Q: What does DFT-r2SCAN give for PtLa$_{2}$Sr in R3m, No. 160?
A: The intensity reflection coefficient at 450 nm is 46 %, the intensity reflection coefficient at 550 nm is 54 %, the intensity reflection coefficient at 633 nm is 59 % and the intensity reflection coefficient at 650 nm is 59 %.